DFT results

r2SCAN+rVV10 gives monoclinic VSi2C3 (space group No. 8) a DOS within ~0.4 eV of E_F of 0.297 states/eV per atom, a spin polarization near the Fermi level of 83.70 % and a maximum site-projected spin moment of 1.055 μB.
MS0 predicts that La2Cr3Si (space group P63/mmc) (on the lattice of U2Cr3Si) has a DOS within ~0.4 eV of E_F of 0.982 states/eV per atom.